RPBE//r2SCAN+rVV10 run on clean Ga-adatom GaN(000-1)-(2×2) surface, neutral O atom on N's site, 1.05 nm² slab cell (remark: r2SCAN+rVV10 missed its lab check; includes a rearrangement of the surface; the polar slab has an unscreened field; the reference has a trapped carrier, so it depends on that one's depth) finished: segregation energy from the fifth atomic layer to the top atomic layer (a site that bears an adatom) (negative if favourable) = -0.71 eV, ΔE_seg from the 5th to the 3rd atomic layer (negative favours segregation) = -0.62 eV
ωB97M-V//r2SCAN+rVV10 run on clean GaN(0001)-2×2 with Ga adatoms, strained by −3.0% in its plane, neutral In atom on Ga's site, 0.99 nm² slab cell (remark: r2SCAN+rVV10 missed its lab check) finished: segregation energy from the fifth atomic layer to the top atomic layer (a site that bears an adatom) (negative if favourable) = -0.85 eV, ΔE_seg from the 5th to the 3rd atomic layer (negative favours segregation) = 0.00 eV
ωB97M-V//r2SCAN+rVV10 run on H-covered GaN(0001)-2×2 with N adatoms, neutral B atom on Ga's site, 1.05 nm² cell (remark: r2SCAN+rVV10 missed its lab check; includes a rearrangement of the surface; the dopant has lost some of that site's bonds) finished: segregation energy from the fifth atomic layer to the top atomic layer (a site that bears an adatom) (negative if favourable) = 0.06 eV
HSE06-D3(BJ)//r2SCAN+rVV10 run on clean GaN(0001)-2×2 with Ga adatoms, neutral Sn atom on Ga's site, 1.05 nm² cell (remark: r2SCAN+rVV10 missed its lab check; the polar slab has an unscreened field) finished: segregation energy from the fifth atomic layer to the top atomic layer (a site that bears an adatom) (negative if favourable) = -2.30 eV, segregation energy from the fifth atomic layer to the top atomic layer (a threefold site) (negative if favourable) = -2.16 eV, ΔE_seg from the 5th to the 3rd atomic layer (negative favours segregation) = -0.33 eV